Relaxed structures from a DFT study of Pt on Hf's site in HfZrO4 (P21)

They can include metastable forms and reference structures, such as a clean host or a free molecule. Learned potentials proposed many of the starting structures, and made any amorphous part.

A periodic cell (Hf15O64PtZr16), relaxed in r2SCAN with forces of up to 0.19 eV/Å left:
96
Lattice="-0.0046 0 10.5321 10.0993 0 5.2652 -0.0023 10.1551 5.266" pbc="T T T"
O 2.154 0.648 1.98
Zr 1.171 2.555 2.433
Zr 3.92 0.004 2.816
O 2.893 3.21 3.312
O 0.15 1.293 3.799
O 5.239 1.281 3.875
O 0.187 6.391 3.874
O 0.204 3.837 4.048
O 2.855 0.744 4.556
O 7.857 0.752 4.552
O 2.87 5.78 4.565
Hf 3.866 2.547 5.1
Hf 1.185 0.007 5.42
Hf 6.214 0.026 5.444
Hf 1.173 5.099 5.434
O 2.191 3.296 5.936
O 2.207 8.175 5.92
O 7.237 3.267 5.962
O 10.007 1.272 6.333
O 4.842 1.28 6.473
O 4.88 6.335 6.46
O 4.865 3.811 6.677
O 2.142 0.713 7.189
O 7.22 0.737 7.181
O 2.152 5.763 7.205
O 7.216 5.788 7.183
Zr 6.216 2.549 7.738
Zr 1.16 2.562 7.714
Zr 6.251 7.612 7.732
Zr 1.212 7.583 7.795
Zr 8.895 0.025 8.074
Zr 3.872 5.066 8.078
Zr 8.924 5.103 8.065
O 2.882 3.234 8.614
O 7.928 3.269 8.601
O 2.912 8.323 8.607
O 7.981 8.294 8.609
O 5.161 1.259 9.14
O 5.235 6.345 9.128
O 0.179 6.371 9.15
O 5.226 3.799 9.342
O 0.191 3.864 9.327
O 5.266 8.89 9.331
O 0.194 8.905 9.352
O 7.86 0.767 9.807
O 2.836 5.838 9.83
O 7.905 5.821 9.833
O 2.77 0.686 9.913
Hf 8.923 2.566 10.344
Hf 3.825 2.517 10.38
Hf 3.885 7.62 10.374
Hf 8.927 7.634 10.365
Hf 6.206 0.019 10.703
Hf 1.161 5.097 10.708
Hf 6.223 5.074 10.695
O 2.196 3.318 11.237
O 7.242 3.282 11.227
O 2.211 8.361 11.238
O 7.265 8.386 11.244
O 9.911 1.269 11.621
O 4.839 1.274 11.75
O 4.853 6.351 11.725
O 9.899 6.37 11.75
O 4.863 3.809 11.931
O 9.892 3.828 11.918
O 4.861 8.896 11.943
O 9.944 8.884 11.969
O 7.194 0.736 12.44
O 7.203 5.803 12.44
O 2.145 5.798 12.466
Zr 6.226 2.564 13.002
Zr 1.199 7.644 13.024
Zr 6.235 7.633 12.992
Zr 8.902 0.028 13.304
Zr 3.853 5.071 13.319
Zr 8.908 5.109 13.33
Zr 3.807 10.148 13.358
O 7.888 3.33 13.886
O 2.925 8.292 13.873
O 7.963 8.338 13.868
O 10.065 1.435 14.166
O 5.237 6.337 14.373
O 5.216 3.814 14.602
O 5.278 8.879 14.593
O 0.214 8.992 14.698
O 7.892 5.861 15.101
Hf 8.934 2.529 15.576
Hf 3.945 7.578 15.601
Hf 8.927 7.637 15.647
Hf 6.243 5.05 15.958
Pt 1.239 9.928 16.225
O 7.263 8.393 16.513
O 9.898 6.362 17.01
O 9.889 3.807 17.194
O 4.863 8.877 17.194
O 9.94 8.895 17.231

A periodic cell (Hf15O64PtZr16, charge +2, atomic moments summing to 1.8 μB), relaxed in r2SCAN with forces of up to 0.21 eV/Å left:
96
Lattice="-0.0046 0 10.5321 10.0993 0 5.2652 -0.0023 10.1551 5.266" pbc="T T T"
O 2.117 0.593 2.004
Zr 1.17 2.575 2.473
O 2.898 3.223 3.318
O 0.135 1.281 3.78
O 5.249 1.276 3.868
O 0.202 6.403 3.878
O 0.214 3.839 4.047
O 2.847 0.75 4.549
O 7.877 0.761 4.541
O 2.866 5.813 4.555
Hf 3.877 2.547 5.099
Hf 6.253 0.02 5.429
Hf 1.18 5.104 5.437
O 2.211 3.313 5.944
O 2.196 8.236 5.934
O 7.245 3.26 5.968
O 10.056 1.265 6.299
O 4.863 1.258 6.45
O 4.89 6.325 6.463
O 4.875 3.791 6.681
O 2.17 0.727 7.225
O 7.231 0.741 7.181
O 2.171 5.782 7.197
O 7.239 5.801 7.177
Zr 6.235 2.543 7.735
Zr 1.161 2.58 7.705
Zr 6.277 7.605 7.736
Zr 1.218 7.555 7.841
Zr 8.86 0 8.121
Zr 3.888 5.067 8.059
Zr 8.937 5.102 8.061
Zr 3.951 10.131 8.12
O 2.885 3.222 8.643
O 7.932 3.285 8.606
O 2.92 8.317 8.62
O 8 8.316 8.618
O 5.067 1.253 9.14
O 5.245 6.341 9.123
O 0.19 6.358 9.167
O 5.26 3.817 9.331
O 0.199 3.858 9.321
O 5.279 8.883 9.337
O 0.196 8.891 9.389
O 7.827 0.785 9.803
O 2.847 5.821 9.826
O 7.921 5.845 9.829
O 2.557 0.667 9.919
Hf 8.922 2.571 10.343
Hf 3.91 2.624 10.386
Hf 3.9 7.591 10.37
Hf 8.935 7.628 10.363
Hf 6.19 0.008 10.71
Hf 1.173 5.076 10.705
Hf 6.254 5.089 10.693
Hf 1.189 10.147 10.703
O 7.242 3.285 11.231
O 2.213 3.279 11.254
O 2.255 8.379 11.262
O 7.31 8.401 11.268
O 9.92 1.264 11.608
O 4.744 1.244 11.728
O 4.874 6.344 11.732
O 9.916 6.391 11.763
O 4.866 3.809 11.917
O 9.894 3.836 11.909
O 4.903 8.873 11.931
O 10.003 8.913 12.002
O 7.164 0.748 12.437
O 7.22 5.805 12.44
O 2.167 5.792 12.455
Zr 6.235 2.573 13.008
Zr 1.228 7.622 13.018
Zr 6.264 7.611 13.001
Zr 3.876 10.103 13.24
Zr 8.896 0.042 13.284
Zr 3.869 5.08 13.33
Zr 8.921 5.113 13.333
O 7.886 3.337 13.888
O 2.928 8.329 13.895
O 7.977 8.329 13.89
O 10.066 1.439 14.148
O 5.245 6.344 14.388
O 5.221 3.816 14.597
O 5.277 8.882 14.588
O 0.234 9.031 14.724
O 7.899 5.856 15.1
Hf 8.931 2.536 15.551
Hf 3.961 7.566 15.606
Hf 8.933 7.618 15.677
Hf 6.257 5.042 15.965
Pt 1.232 9.963 16.234
O 7.277 8.414 16.523
O 9.923 6.344 17.015
O 9.899 3.781 17.194
O 4.868 8.863 17.198
O 9.968 8.882 17.264

A periodic cell (Hf15O64PtZr16, charge -2), relaxed in r2SCAN with forces of up to 0.17 eV/Å left:
96
Lattice="-0.0046 0 10.5321 10.0993 0 5.2652 -0.0023 10.1551 5.266" pbc="T T T"
O 2.168 0.773 1.936
Zr 1.181 2.576 2.469
Zr 3.871 0.006 2.789
O 2.896 3.236 3.35
O 0.205 1.286 3.871
O 5.23 1.27 3.852
O 0.207 6.342 3.888
O 0.202 3.823 4.062
O 2.854 0.744 4.551
O 7.876 0.78 4.553
O 2.899 5.721 4.556
Hf 3.89 2.538 5.089
Hf 1.164 0.026 5.424
Hf 1.191 5.098 5.442
O 2.196 3.242 5.942
O 7.26 3.282 5.963
O 2.199 7.955 5.997
O 4.851 1.271 6.453
O 4.841 6.331 6.46
O 9.677 1.304 6.579
O 4.873 3.799 6.679
O 2.153 0.717 7.192
O 7.153 0.661 7.212
O 7.197 5.781 7.191
O 2.093 5.619 7.262
Zr 6.247 2.53 7.731
Zr 1.201 2.589 7.71
Zr 1.164 7.648 7.668
Zr 6.208 7.628 7.726
Zr 3.862 0.006 8.072
Zr 3.862 5.084 8.07
Zr 8.918 5.11 8.079
O 2.913 3.239 8.626
O 7.955 3.248 8.591
O 7.861 8.345 8.628
O 2.868 8.367 8.617
O 0.127 1.321 9.032
O 5.269 1.281 9.129
O 0.167 6.382 9.145
O 5.23 6.362 9.126
O 0.23 3.846 9.338
O 5.255 3.827 9.347
O 0.174 8.918 9.333
O 5.217 8.904 9.317
O 7.906 0.738 9.835
O 2.98 0.769 9.811
O 7.914 5.821 9.821
O 2.844 5.872 9.819
Hf 8.941 2.536 10.356
Hf 3.891 2.572 10.374
Hf 3.849 7.645 10.355
Hf 8.993 7.684 10.375
Hf 6.217 0.005 10.686
Pt 1.217 0.888 10.712
Hf 1.179 5.149 10.726
Hf 6.25 5.096 10.706
Hf 6.232 10.145 10.699
O 7.275 3.279 11.222
O 7.22 8.346 11.213
O 2.178 8.389 11.235
O 2.371 3.533 11.332
O 4.866 1.289 11.731
O 9.906 1.287 11.722
O 4.847 6.347 11.707
O 9.888 6.311 11.726
O 9.913 3.807 11.925
O 4.842 8.884 11.914
O 4.952 3.816 11.965
O 9.789 8.781 12.001
O 7.195 0.697 12.444
O 7.217 5.793 12.454
O 2.148 5.886 12.478
Zr 6.261 2.535 13.007
Zr 6.215 7.63 12.984
Zr 1.14 7.708 13.041
Zr 3.83 5.062 13.278
Zr 8.938 5.111 13.327
Zr 8.926 10.125 13.316
O 7.956 3.274 13.868
O 2.906 8.322 13.864
O 7.894 8.3 13.907
O 5.229 6.328 14.363
O 0.105 8.853 14.476
O 5.255 3.796 14.607
O 5.255 8.896 14.574
O 7.899 5.8 15.109
Hf 8.926 2.566 15.612
Hf 3.848 7.585 15.599
Hf 8.916 7.635 15.618
Hf 6.212 5.076 15.959
O 7.223 8.346 16.5
O 9.875 6.386 17.031
O 9.873 8.916 17.141
O 9.959 3.843 17.182
O 4.835 8.891 17.181
Zr 8.915 10.126 18.605

A periodic cell (Hf15O64PtZr16, charge -4), relaxed in r2SCAN with forces of up to 0.16 eV/Å left:
96
Lattice="-0.0046 0 10.5321 10.0993 0 5.2652 -0.0023 10.1551 5.266" pbc="T T T"
Zr 1.14 2.637 2.401
O 2.853 3.303 3.375
O 0.272 1.304 3.847
O 5.236 1.272 3.839
O 0.189 6.347 3.895
O 0.173 3.85 4.085
O 2.866 0.685 4.509
O 7.867 0.737 4.578
O 2.927 5.689 4.588
Hf 3.857 2.525 5.057
Hf 1.166 0.027 5.395
Hf 1.195 5.103 5.47
O 1.957 7.694 5.75
O 2.189 3.235 5.945
O 7.242 3.255 5.953
Pt 2.095 9.675 6.129
O 4.83 1.27 6.45
O 4.829 6.317 6.478
O 9.783 1.41 6.612
O 4.865 3.794 6.694
O 2.146 0.692 7.133
O 7.166 0.662 7.189
O 7.18 5.747 7.204
O 2.091 5.632 7.28
Zr 6.23 2.527 7.736
Zr 1.152 7.638 7.66
Zr 1.201 2.531 7.76
Zr 6.237 7.599 7.755
Zr 8.981 0.045 7.983
Zr 3.831 10.069 8.004
Zr 3.845 0.032 8.11
Zr 3.853 5.07 8.108
Zr 8.908 5.119 8.098
O 2.895 3.276 8.617
O 7.94 3.252 8.599
O 2.939 8.184 8.601
O 7.883 8.327 8.631
O 0.003 1.422 8.98
O 5.307 1.255 9.107
O 5.243 6.334 9.159
O 0.151 6.402 9.155
O 0.184 8.935 9.285
O 5.226 8.884 9.326
O 5.216 3.793 9.383
O 0.189 3.876 9.36
O 2.862 0.895 9.65
O 7.956 0.749 9.807
O 7.879 5.812 9.838
O 2.853 5.832 9.867
Hf 3.775 2.48 10.427
Hf 8.952 2.547 10.362
Hf 3.863 7.619 10.38
Hf 8.971 7.673 10.363
Hf 6.214 5.061 10.722
Hf 1.136 5.186 10.715
Hf 6.201 10.143 10.696
O 7.285 3.291 11.227
O 2.204 3.497 11.219
O 2.164 8.349 11.209
O 7.177 8.308 11.197
O 4.984 1.249 11.653
O 9.926 1.281 11.67
O 4.83 6.328 11.737
O 9.84 6.28 11.75
O 4.838 8.88 11.92
O 4.893 3.784 11.997
O 9.926 3.785 11.96
O 9.671 8.754 11.97
O 2.521 1.272 12.316
O 7.26 0.708 12.434
O 2.118 5.843 12.501
O 7.181 5.781 12.48
Zr 6.245 2.508 13.001
Zr 6.22 7.641 12.985
Zr 1.137 7.708 13.04
Zr 8.964 0.006 13.348
Zr 3.829 5.074 13.324
Zr 8.913 5.083 13.343
O 2.928 8.286 13.846
O 7.899 3.296 13.886
O 7.87 8.344 13.914
O 5.222 6.357 14.402
O 0.125 8.864 14.47
O 5.227 3.804 14.62
O 5.234 8.899 14.594
O 7.885 5.827 15.121
Hf 8.959 2.502 15.627
Hf 3.863 7.577 15.615
Hf 8.922 7.667 15.598
Hf 6.279 10.143 15.931
Hf 6.214 5.052 15.97
O 7.268 8.333 16.517
O 9.852 6.434 17.047
O 9.894 8.938 17.125
O 9.895 3.922 17.182
O 4.951 8.833 17.202

A periodic cell (Hf15O64PtZr16, charge -3, atomic moments summing to 0.9 μB), relaxed in r2SCAN with forces of up to 0.15 eV/Å left:
96
Lattice="-0.0046 0 10.5321 10.0993 0 5.2652 -0.0023 10.1551 5.266" pbc="T T T"
O 2.199 0.793 1.93
Zr 1.152 2.519 2.414
Zr 3.85 0.017 2.753
O 2.881 3.232 3.352
O 5.219 1.278 3.846
O 0.217 1.264 3.881
O 0.213 6.327 3.901
O 0.185 3.801 4.104
O 2.865 0.719 4.563
O 7.836 0.729 4.581
O 2.911 5.686 4.61
Hf 3.86 2.536 5.089
Hf 1.158 0.001 5.395
Hf 1.189 5.043 5.493
O 2.198 3.202 5.996
O 7.246 3.248 5.981
O 2.142 7.881 5.967
O 4.821 1.289 6.482
O 4.881 6.343 6.465
O 9.709 1.386 6.634
O 4.88 3.818 6.689
O 2.133 0.586 7.158
O 7.123 0.647 7.232
O 7.21 5.766 7.211
O 2.11 5.698 7.256
Zr 6.241 2.531 7.737
Zr 1.118 7.613 7.73
Zr 6.245 7.627 7.753
Zr 1.279 2.444 7.856
Zr 8.953 0.018 8
Zr 3.88 5.147 8.059
Zr 8.927 5.083 8.104
O 7.946 3.241 8.617
O 2.919 3.441 8.604
O 2.867 8.347 8.572
O 7.892 8.324 8.639
O 0.165 6.349 9.149
O 5.206 1.278 9.168
O 5.244 6.384 9.15
O 5.288 3.853 9.339
O 0.173 8.895 9.301
O 5.218 8.905 9.331
O 0.21 3.821 9.393
O 2.63 1.297 9.501
O 7.898 0.743 9.824
O 7.91 5.83 9.843
O 2.854 5.871 9.852
Hf 3.893 2.657 10.347
Hf 8.954 2.522 10.391
Hf 3.854 7.65 10.365
Hf 9 7.678 10.372
Hf 6.222 0.017 10.695
Hf 1.169 5.118 10.724
Hf 6.254 5.115 10.727
Hf 6.184 10.154 10.713
O 7.279 3.298 11.244
O 2.144 8.319 11.195
O 7.214 8.338 11.217
O 2.253 3.398 11.28
O 9.923 1.246 11.692
O 4.842 1.306 11.699
O 9.867 6.285 11.741
O 4.848 6.37 11.726
O 4.814 8.907 11.93
O 4.907 3.841 11.963
O 9.949 3.755 12.003
O 9.813 8.785 11.978
O 7.19 0.722 12.442
O 2.132 5.804 12.489
O 7.207 5.785 12.48
Zr 6.236 2.552 13.015
Zr 6.226 7.645 12.979
Zr 1.112 7.661 12.995
Zr 8.932 5.044 13.34
Zr 3.823 5.074 13.335
Zr 3.822 10.142 13.407
O 2.933 8.193 13.809
O 7.889 3.292 13.908
O 7.91 8.294 13.893
O 10.051 1.385 14.248
O 5.238 6.338 14.389
O 0.136 8.845 14.451
O 5.235 3.803 14.614
O 5.282 8.89 14.567
O 7.903 5.802 15.129
Hf 8.954 2.476 15.64
Hf 3.92 7.568 15.605
Hf 8.901 7.633 15.61
Pt 2.25 9.792 15.809
Hf 6.24 5.042 15.975
O 7.239 8.355 16.505
O 9.878 6.382 17.027
O 9.861 8.898 17.123
O 9.942 3.87 17.216
O 4.901 8.874 17.211
Zr 8.925 10.149 18.596

A periodic cell (Hf15O64PtZr16, charge -1, atomic moments summing to 0.9 μB), relaxed in r2SCAN with forces of up to 0.22 eV/Å left:
96
Lattice="-0.0046 0 10.5321 10.0993 0 5.2652 -0.0023 10.1551 5.266" pbc="T T T"
O 2.156 0.703 1.901
Zr 1.131 2.554 2.427
Zr 3.882 0.015 2.793
O 2.894 3.191 3.308
O 0.21 1.295 3.897
O 5.233 1.272 3.861
O 0.205 6.393 3.886
O 0.198 3.849 4.059
O 2.861 0.724 4.551
O 7.871 0.747 4.576
O 2.904 5.708 4.573
Hf 3.854 2.544 5.088
Hf 1.17 0.03 5.431
Hf 6.213 0.013 5.444
Hf 1.183 5.115 5.456
O 2.175 3.267 5.937
O 7.241 3.263 5.972
O 2.191 7.897 5.963
O 4.824 1.274 6.461
O 4.875 6.325 6.468
O 9.694 1.412 6.643
O 4.867 3.8 6.683
O 2.137 0.706 7.193
O 7.131 0.664 7.228
O 7.217 5.795 7.19
O 2.1 5.659 7.27
Zr 6.229 2.532 7.742
Zr 1.157 2.572 7.736
Zr 6.247 7.625 7.729
Zr 1.188 7.599 7.769
Zr 8.924 0.061 8.065
Zr 3.869 5.057 8.081
Zr 8.928 5.124 8.081
O 2.895 3.215 8.614
O 7.929 3.284 8.613
O 2.898 8.332 8.598
O 7.99 8.309 8.602
O 0.019 1.415 8.995
O 5.19 1.27 9.136
O 5.24 6.348 9.122
O 0.176 6.377 9.162
O 0.195 3.865 9.336
O 0.192 8.918 9.328
O 5.265 8.887 9.312
O 5.226 3.802 9.352
O 2.855 0.68 9.845
O 7.88 0.779 9.817
O 2.852 5.837 9.841
O 7.91 5.841 9.844
Hf 3.832 2.515 10.38
Hf 8.937 2.576 10.361
Hf 3.886 7.622 10.359
Hf 8.966 7.667 10.362
Hf 6.212 0.018 10.691
Hf 1.159 5.118 10.712
Hf 6.231 5.078 10.696
O 2.186 3.312 11.228
O 7.249 3.284 11.234
O 2.205 8.364 11.226
O 7.27 8.368 11.226
O 4.855 1.269 11.737
O 9.895 1.291 11.691
O 4.857 6.346 11.716
O 9.866 6.373 11.765
O 4.868 3.799 11.937
O 9.893 3.834 11.926
O 4.861 8.879 11.918
O 9.975 8.931 11.904
O 7.202 0.721 12.448
O 2.151 5.802 12.469
O 7.191 5.78 12.458
Zr 6.234 2.555 13.009
Zr 6.244 7.632 12.985
Zr 1.192 7.665 13.002
Zr 8.923 0.046 13.324
Zr 3.85 5.055 13.315
Zr 8.906 5.106 13.345
Zr 3.837 10.151 13.335
O 7.974 8.309 13.847
O 7.896 3.312 13.897
O 2.937 8.274 13.867
O 5.243 6.332 14.375
O 5.227 3.805 14.606
O 5.29 8.886 14.574
O 0.27 8.963 14.601
O 7.894 5.848 15.116
Hf 8.947 2.526 15.627
Hf 3.937 7.556 15.59
Hf 8.925 7.651 15.63
Hf 6.237 5.047 15.968
Pt 1.344 9.913 16.093
O 7.247 8.383 16.499
O 9.901 6.402 17.017
O 9.922 3.889 17.19
O 4.841 8.875 17.175
O 9.92 8.921 17.197

A periodic cell (Hf15O64PtZr16, charge +1, atomic moments summing to 0.9 μB), relaxed in r2SCAN with forces of up to 0.17 eV/Å left:
96
Lattice="-0.0046 0 10.5321 10.0993 0 5.2652 -0.0023 10.1551 5.266" pbc="T T T"
O 2.151 0.641 1.983
Zr 1.179 2.556 2.451
O 2.895 3.223 3.319
O 0.133 1.286 3.79
O 5.237 1.277 3.868
O 0.189 6.394 3.876
O 0.203 3.835 4.048
O 7.863 0.759 4.544
O 2.844 0.752 4.55
O 2.863 5.804 4.561
Hf 3.867 2.549 5.099
Hf 1.182 0.001 5.423
Hf 6.231 0.022 5.429
Hf 1.17 5.102 5.432
O 2.196 3.308 5.942
O 2.2 8.231 5.929
O 7.236 3.26 5.966
O 10.038 1.26 6.304
O 4.848 1.264 6.457
O 4.879 6.326 6.464
O 4.865 3.798 6.681
O 2.153 0.721 7.204
O 7.222 0.737 7.178
O 2.159 5.777 7.198
O 7.223 5.793 7.18
Zr 6.219 2.54 7.737
Zr 1.153 2.574 7.708
Zr 6.257 7.608 7.733
Zr 1.204 7.572 7.817
Zr 8.875 0.006 8.094
Zr 3.872 5.062 8.068
Zr 8.926 5.098 8.063
Zr 3.921 10.146 8.093
O 2.878 3.212 8.633
O 7.92 3.277 8.605
O 2.908 8.316 8.614
O 7.983 8.305 8.614
O 5.096 1.251 9.137
O 5.233 6.339 9.122
O 0.179 6.366 9.16
O 5.236 3.805 9.34
O 0.191 3.863 9.321
O 5.266 8.883 9.334
O 0.191 8.896 9.367
O 7.837 0.775 9.801
O 2.836 5.826 9.826
O 7.909 5.832 9.831
O 2.647 0.695 9.924
Hf 8.918 2.567 10.34
Hf 3.867 2.578 10.399
Hf 3.886 7.603 10.369
Hf 8.932 7.635 10.362
Hf 6.196 0.011 10.704
Hf 1.165 5.082 10.711
Hf 6.236 5.081 10.692
O 2.202 3.313 11.248
O 7.238 3.283 11.229
O 2.231 8.375 11.252
O 7.286 8.395 11.257
O 9.913 1.27 11.618
O 4.807 1.261 11.734
O 4.861 6.348 11.727
O 9.903 6.382 11.758
O 4.859 3.81 11.924
O 9.888 3.835 11.911
O 4.879 8.885 11.935
O 9.978 8.903 11.973
O 7.181 0.737 12.436
O 7.207 5.803 12.441
O 2.153 5.803 12.461
Zr 6.227 2.563 13.002
Zr 1.204 7.638 13.023
Zr 6.246 7.62 12.994
Zr 8.898 0.032 13.295
Zr 3.853 5.077 13.324
Zr 8.911 5.111 13.332
Zr 3.838 10.121 13.28
O 7.886 3.328 13.885
O 2.923 8.311 13.887
O 7.968 8.33 13.877
O 10.07 1.433 14.163
O 5.236 6.341 14.383
O 5.217 3.815 14.598
O 5.273 8.879 14.586
O 0.221 9.004 14.694
O 7.892 5.854 15.101
Hf 8.928 2.535 15.561
Hf 3.952 7.572 15.603
Hf 8.926 7.625 15.665
Hf 6.247 5.044 15.964
Pt 1.242 9.958 16.21
O 7.261 8.396 16.513
O 9.905 6.349 17.014
O 9.888 3.783 17.194
O 4.86 8.87 17.193
O 9.944 8.888 17.238

A periodic cell (Hf15O64PtZr16, charge -4), relaxed in r2SCAN with forces of up to 0.15 eV/Å left:
96
Lattice="-0.0046 0 10.5321 10.0993 0 5.2652 -0.0023 10.1551 5.266" pbc="T T T"
O 2.113 0.821 2.114
Zr 1.147 2.539 2.445
Zr 3.809 0.021 2.722
O 2.873 3.262 3.368
O 5.202 1.28 3.833
O 0.184 1.277 3.914
O 0.218 6.312 3.9
O 0.17 3.799 4.111
O 2.885 0.706 4.618
O 7.828 0.733 4.579
O 2.915 5.67 4.637
Hf 3.861 2.534 5.092
Hf 1.156 0.002 5.396
Hf 6.168 0.01 5.442
Hf 1.184 5.029 5.497
O 2.188 3.183 6.008
O 7.233 3.245 5.983
O 2.179 7.949 5.966
O 4.842 1.316 6.47
O 4.882 6.363 6.459
O 9.687 1.396 6.646
O 4.873 3.836 6.695
O 2.105 0.53 7.178
O 7.12 0.639 7.235
O 2.113 5.726 7.242
O 7.212 5.774 7.209
Zr 6.221 2.519 7.738
Zr 1.121 7.632 7.705
Zr 6.24 7.642 7.747
Zr 1.287 2.423 7.87
Zr 8.951 0.025 8
Zr 8.922 5.082 8.097
Zr 3.877 5.168 8.057
O 7.934 3.242 8.619
O 2.9 3.48 8.603
O 2.872 8.337 8.568
O 7.888 8.332 8.639
O 0.176 6.352 9.138
O 5.247 6.389 9.149
O 5.201 1.265 9.175
O 5.279 3.853 9.342
O 0.181 8.901 9.284
O 5.215 8.911 9.326
O 0.206 3.814 9.386
O 2.637 1.336 9.457
O 7.887 0.74 9.827
O 7.909 5.834 9.841
O 2.861 5.872 9.863
Hf 3.885 2.653 10.342
Hf 8.94 2.515 10.4
Hf 3.859 7.664 10.365
Hf 9.002 7.682 10.361
Hf 6.202 0.023 10.701
Hf 1.168 5.105 10.714
Hf 6.251 5.118 10.727
O 7.264 3.304 11.245
O 2.13 8.302 11.172
O 7.215 8.34 11.211
O 2.233 3.363 11.269
O 4.852 1.341 11.713
O 9.922 1.252 11.708
O 9.877 6.293 11.731
O 4.856 6.38 11.722
O 4.816 8.922 11.917
O 9.945 3.76 12.006
O 4.895 3.866 11.976
O 9.813 8.797 11.959
O 7.2 0.735 12.438
O 2.095 5.729 12.488
O 7.216 5.787 12.474
Zr 6.219 2.56 13.022
Zr 1.139 7.642 12.993
Zr 6.228 7.652 12.971
Zr 8.934 5.048 13.343
Zr 3.822 5.109 13.35
Zr 3.771 10.065 13.467
O 3.055 7.944 13.67
O 7.886 3.3 13.907
O 7.927 8.279 13.881
O 10.049 1.376 14.264
O 5.281 6.318 14.398
O 0.141 8.821 14.428
O 5.235 3.803 14.619
O 5.32 8.871 14.553
O 7.921 5.793 15.138
Hf 8.945 2.479 15.646
Hf 3.905 7.577 15.567
Hf 8.911 7.637 15.607
Pt 2.402 9.837 15.777
Hf 6.236 5.053 15.975
O 7.253 8.358 16.5
O 9.888 6.39 17.023
O 9.864 8.901 17.111
O 9.913 3.878 17.2
O 4.934 8.896 17.218
Zr 8.93 10.144 18.592
